Simulation summary

Within r²SCAN+rVV10, a freestanding (110)-oriented ZrO₂ thin film 8 cation layers thick, cut from the ferroelectric orthorhombic Pca2_1 phase (polar direction c, strained -1.5% along both in-plane directions, no surface passivation) (remark: not checked against measurements) is found to have a mean bond length of O bound to 2 cations (at the surface) of 2.01 Å, a mean Bader charge of O bound to 2 cations (at the surface) of -1.26 e, a mean bond length of O bound to 3 cations (at the surface) of 2.10 Å and a mean Bader charge of O bound to 3 cations (at the surface) of -1.31 e.

Sc on Ga's site in wurtzite GaN in P63mc (neutral, averaged over directions) was studied in HSE06 (partly with r²SCAN force constants) + T-matrix and Boltzmann transport (remark: the same calculation in r2SCAN missed its lab check; from a small supercell, whose images affect the defect strongly), where its threshold defect concentration (lowering the lattice thermal conductivity at 300 K by 10%) equals 2.8e+19 cm⁻³ and its threshold defect concentration (lowering the lattice thermal conductivity at 300 K by 50%) equals 3.6e+20 cm⁻³.